Calculated properties

| Crystal | Space group | Case | Method | Remark | ΔE_sub [eV] |
|---|---|---|---|---|---|
| Sc9ZrIn2 | P4/mmm | Y substituting for Sc (site 1 of 4), 1/18 substitution | PBEsol+SOC | - | 0.30 |
| Mg5ZnO6 | R32 | In substituting for Zn, 1/4 substitution | DFT (PBEsol) | - | 1.75 |
| K4HClBr2 | P2/m | O substituting for Cl, 1/4 substitution | DFT (PBEsol) | - | 3.02 |
| Sn4SeTe3 | Cmmm | As substituting for Se, 1/4 substitution | DFT-LDA | doubtful: it includes the strain energy of another functional's geometry | 0.90 |
| Ba2LuBiO6 | C2/m | Ge substituting for Bi, 1/4 substitution | HSE06 hybrid DFT | - | -0.18 |
| CsLiHgSe2 | I-4m2 | Zn substituting for Li, 1/5 substitution | SOGGA | - | 2.01 |
| Zn2Cl3Br | Pmm2 | Sb substituting for Zn (next to 2 Br and 2 Cl), 1/8 substitution | HSE06+D3(BJ) | doubtful: it includes the strain energy of another functional's geometry | 2.97 |
| Y2Sc2CSb2 | I4/mmm | Bi substituting for Sb, 1/10 substitution | DFT (PBEsol) | - | 0.57 |
| Na3CrH6 | R-3 | Zn substituting for Cr, 1 in 7 | r2SCAN meta-GGA | - | 2.89 |
| NbCrN | P4/nmm | Al substituting for Cr, 1/8 substitution | HSE06 hybrid DFT | - | -0.63 |
| zircon (ZrSiO4) | - | Ga substituting for Zr, 1/6 substitution | r2SCAN+rVV10 | doubtful: it includes the strain energy of another functional's geometry | 9.50 |
| silver dichromate (Ag2Cr2O7) | C2/m | Nb substituting for Cr, 1/6 substitution | DFT (PBEsol) | - | -1.43 |
| Ta3Mo8 | C2/m | W substituting for Ta (site 2 of 2), 1/9 substitution | optPBE-vdW | doubtful: it includes the strain energy of another functional's geometry | 0.41 |
| MgPd3O6 | Cmmm | Li substituting for Mg, 1/4 substitution | PET-OMat-S+D3(BJ) (machine-learned potential) | - | 2.74 |
| Sc2Ru12P7 | P-6 | S substituting for P (7-fold site), 1/14 substitution | r2SCAN meta-GGA | - | 0.95 |
| Cs5CuO2Te | P4/mmm | Cd substituting for Cu, 1 in 4 | DFT (PBEsol) | - | 1.13 |